monoclinic Ti₂Si₂O₇ (space group No. 12) by r²SCAN → maximum local magnetic moment 0.69 μB, magnetization 0.00 T, energy advantage of parallel spin alignment over the best alternative arrangement -2 meV per magnetic atom
rhombohedral UZrC₂ (space group No. 166) by r²SCAN → maximum local magnetic moment 0.84 μB, magnetization 0.00 T, abs(P(EF)) 0.00 %, energy advantage of parallel spin alignment over the best alternative arrangement -21 meV per magnetic atom
triclinic La₁₁V₁₂O₃₆ (space group No. 1) by r2SCAN+U → maximum local magnetic moment 1.48 μB, magnetization 0.00 T, energy advantage of parallel spin alignment over the best alternative arrangement -10 meV per magnetic atom
MnCr2Te4 (space group C2/m) by r2SCAN+rVV10 → maximum local magnetic moment 4.31 μB, magnetization 0.72 T, abs(P(EF)) 99 %, energy advantage of parallel spin alignment over the best alternative arrangement 6 meV per magnetic atom
tetragonal Ce₅Sn₃ (space group No. 140) by r2SCAN+rVV10 → maximum local magnetic moment 1.33 μB, magnetization 0.41 T, abs(P(EF)) 58 %
monoclinic Sc₄N (space group No. 15) by r²SCAN → maximum local magnetic moment 0.18 μB, magnetization 0.00 T, abs(P(EF)) 0.00 %, energy advantage of parallel spin alignment over the best alternative arrangement -5 meV per magnetic atom
monoclinic Sr₈Fe₃N₈ (space group No. 12) by r²SCAN (remark: the magnetic order is undecided) → maximum local magnetic moment 2.54 μB, magnetization 0.07 T, abs(P(EF)) 100 %, energy advantage of parallel spin alignment over the best alternative arrangement -4 meV per magnetic atom
orthorhombic La₃AuSi₃ (space group No. 44) by r²SCAN → maximum local magnetic moment 0.20 μB, magnetization 0.00 T, abs(P(EF)) 0.00 %, energy advantage of parallel spin alignment over the best alternative arrangement -5 meV per magnetic atom
tetragonal BaSr₂CoO₅ (space group No. 140) by HSE06 → maximum local magnetic moment 3.04 μB, magnetization 0.00 T, energy advantage of parallel spin alignment over the best alternative arrangement -5 meV per magnetic atom
Fe2CrGe (space group Fm-3m) by r²SCAN → maximum local magnetic moment 2.18 μB, magnetization 0.00 T, abs(P(EF)) 0.00 %, energy advantage of parallel spin alignment over the best alternative arrangement -141 meV per magnetic atom
orthorhombic Ti₁₂Ga₃Ge (space group No. 47) by r²SCAN (remark: the magnetic order is undecided) → maximum local magnetic moment 0.65 μB, magnetization 0.06 T, abs(P(EF)) 14 %
cubic Hf₃ZrN₃ (space group No. 217) by r²SCAN (remark: the magnetic order is undecided) → maximum local magnetic moment 0.12 μB, magnetization 0.06 T, abs(P(EF)) 12 %
triclinic Cu₃ZnV₄O₁₄ (space group No. 1) by r2SCAN+U (remark: the magnetic order is undecided) → maximum local magnetic moment 0.72 μB, magnetization 0.04 T, energy advantage of parallel spin alignment over the best alternative arrangement -5 meV per magnetic atom
thiospinel CoRh2S4 (space group Fd-3m) by r²SCAN → maximum local magnetic moment 2.11 μB, magnetization 0.00 T, energy advantage of parallel spin alignment over the best alternative arrangement -101 meV per magnetic atom
trigonal Gd₂HfN₃ (space group No. 164) by r²SCAN (remark: the magnetic order is undecided) → maximum local magnetic moment 6.91 μB, magnetization 0.00 T, abs(P(EF)) 0.00 %, energy advantage of parallel spin alignment over the best alternative arrangement -3 meV per magnetic atom
hexagonal Co₄Ni₃ (space group No. 176) by r²SCAN → maximum local magnetic moment 1.96 μB, magnetization 1.49 T, abs(P(EF)) 62 %, energy advantage of parallel spin alignment over the best alternative arrangement 119 meV per magnetic atom
cubic FeTe₂ (space group No. 205) by r²SCAN → maximum local magnetic moment 3.18 μB, magnetization 0.00 T, abs(P(EF)) 0.00 %, energy advantage of parallel spin alignment over the best alternative arrangement -66 meV per magnetic atom
orthorhombic Co₂CuGe₂ (space group No. 62) by r²SCAN → maximum local magnetic moment 1.09 μB, magnetization 0.00 T, abs(P(EF)) 0.00 %, energy advantage of parallel spin alignment over the best alternative arrangement -30 meV per magnetic atom
monoclinic MnRuAs₂ (space group No. 11) by r²SCAN → maximum local magnetic moment 3.64 μB, magnetization 0.00 T, abs(P(EF)) 0.00 %, energy advantage of parallel spin alignment over the best alternative arrangement -99 meV per magnetic atom
monoclinic Mg₂MnNb₂O₈ (space group No. 15) by r2SCAN+U → maximum local magnetic moment 4.20 μB, magnetization 0.00 T, energy advantage of parallel spin alignment over the best alternative arrangement -2 meV per magnetic atom
rhombohedral Cu₁₁Mn₁₃O₃₂ (space group No. 155) by r2SCAN+U → maximum local magnetic moment 4.19 μB, magnetization 0.57 T, energy advantage of parallel spin alignment over the best alternative arrangement -19 meV per magnetic atom
monoclinic Sc₇In₈VSe₁₆ (space group No. 12) by HSEsol → maximum local magnetic moment 2.31 μB, magnetization 0.04 T
triclinic CrIrSb₄C₆O₆F₂₆ (space group No. 1) by r2SCAN+rVV10 (remark: the magnetic order is undecided) → maximum local magnetic moment 2.12 μB, magnetization 0.05 T, energy advantage of parallel spin alignment over the best alternative arrangement 0.0 meV per magnetic atom
rhombohedral VSi (space group No. 166) by r²SCAN → maximum local magnetic moment 0.78 μB, magnetization 0.00 T, abs(P(EF)) 0.00 %, energy advantage of parallel spin alignment over the best alternative arrangement -48 meV per magnetic atom
monoclinic Ca₁₅Cu₁₆ZnO₃₂ (space group No. 12) by r2SCAN+U → maximum local magnetic moment 0.55 μB, magnetization 0.00 T
triclinic NiZn₁₅Sn₁₆Sb₁₆As₁₆ (space group No. 1) by r2SCAN+rVV10 → maximum local magnetic moment 0.89 μB, magnetization 0.00 T, energy advantage of parallel spin alignment over the best alternative arrangement -6 meV per magnetic atom
triclinic Y₁₆NiW₇O₄₈ (space group No. 1) by r²SCAN (remark: the magnetic order is undecided) → maximum local magnetic moment 0.62 μB, magnetization 0.03 T, energy advantage of parallel spin alignment over the best alternative arrangement 0.0 meV per magnetic atom
rhombohedral Mg₈CdIr₇F₄₈ (space group No. 148) by r²SCAN (remark: the magnetic order is undecided) → maximum local magnetic moment 0.64 μB, magnetization 0.13 T, abs(P(EF)) 100 %, energy advantage of parallel spin alignment over the best alternative arrangement 0.0 meV per magnetic atom
trigonal SrCrTeO₆ (space group No. 149) by r²SCAN → maximum local magnetic moment 1.63 μB, magnetization 0.00 T
orthorhombic MgVO₃ (space group No. 63) by r²SCAN (remark: the magnetic order is undecided) → maximum local magnetic moment 0.72 μB, magnetization 0.17 T, energy advantage of parallel spin alignment over the best alternative arrangement 0.0 meV per magnetic atom
Y2Bi (space group I4/mmm) by r²SCAN → maximum local magnetic moment 0.45 μB, magnetization 0.16 T, abs(P(EF)) 8 %, energy advantage of parallel spin alignment over the best alternative arrangement 11 meV per magnetic atom
La5Sn2O12 (space group C2/m) by r²SCAN → maximum local magnetic moment 0.15 μB, magnetization 0.04 T, abs(P(EF)) 97 %